Task: estimate the HISS result for an O-vacancy defect with H and F added, near the a-Al2O3/a-InGaZnO4 heterointerface (0.6 Å into the amorphous Al2O3 from interface 1) (remark: one site in one model; shallow levels aren't counted).
Answer: Fermi-level-independent charge state in the band gap of amorphous InGaZnO4 2 e

Task: estimate the r²SCAN result for near-interfacial V_O in model 2 of an amorphous SiO2/InGaZnO4 bilayer, both layers amorphous (0.5 Å into the amorphous SiO2 from interface 2) (remark: one site in one model; shallow levels aren't counted; includes a wider rearrangement of the stack).
Answer: Fermi-level-independent charge state in the band gap of amorphous InGaZnO4 2 e